[DD-r2SCANH with spin-orbit coupling] Mg2SiSe4 in I-42m: calculated band gap Eg = 4.6 eV
[r²SCAN] orthorhombic NiSO4 in Cmcm, orthorhombic: calculated minimum direct energy gap = 2.84 eV